When chromium diiodide (space group P2$_{1}$, no. 4) is calculated with HSE06 hybrid DFT, the theoretical band gap is 2.04 eV.

We ran LAK on TiSiC$_{2}$ (space group P6$_{3}$mc, no. 186) and found that its theoretical band gap is 1.39 eV.

When RuS2 (space group Pnnm) is calculated with rSCAN, the theoretical band gap is 0.85 eV. In the lab, RuS2 (laurite, Pa-3) shows a band gap of 1.4 eV (approximate value).

We ran HSE06 hybrid DFT on Hf$_{2}$ZrTiO$_{8}$ (space group Pm, no. 6) (-3.6% uniaxial strain along [001]) and found that its theoretical band gap is 4.66 eV.

When FeCo$_{3}$PdNi$_{3}$ (space group P$\bar{4}$m2, no. 115) (-1.2% uniaxial strain along [001]) is calculated with DFT (PBEsol), the theoretical band gap is 0.00 eV.

We ran DFT-LDA on InAl$_{3}$N$_{4}$ (space group Cm, no. 8) and found that its theoretical band gap is 2.28 eV.

We ran r2SCAN0 on MgScGaO$_{4}$ (space group R3m, no. 160) and found that its theoretical band gap is 5.84 eV.

We ran GW (G₀W₀@PBE) on lanthanum yttrium oxide (space group P3m1, no. 156) (+3% uniaxial strain along [11-20]) and found that its theoretical band gap is 5.48 eV.

We ran HSE06@PBE on a sheet of Sn3PbO4 and found that its theoretical band gap is 3.66 eV.

When rhombohedral molybdenum disulphide (at 4 GPa) is calculated with HSE06@PBE, the theoretical band gap is 0.97 eV.

When zinc-blende SiGe is calculated with GW (G₀W₀@PBEsol), the theoretical band gap is 0.97 eV. Measurements on Si0.5Ge0.5 (alloy, amorphous) find an optical gap of 1.43 eV (film, hydrogenated a-Si,Ge:H, about 50 at.% Ge, magnetron sputtered, Tauc plot).

When Mn5Si3-type Y$_{5}$Si$_{3}$ (-1.5% uniaxial strain along [0001], other dimensions held) is calculated with r2SCAN meta-GGA, the theoretical band gap is 0.00 eV. When unstrained Y5Si3 (P63/mcm) is measured, the band gap is 0 eV (a metal, no gap).